First-principles data

With DFT (r2SCAN), we obtain for Cr5FeIr6 in Immm a ρλ product along the least favorable axis of 15.1 ×10⁻¹⁶ Ω m².
With DFT (r2SCAN), we obtain for Ba₃Zn₂In₄ in C2/m a ρλ product along the least favorable axis of 107 ×10⁻¹⁶ Ω m².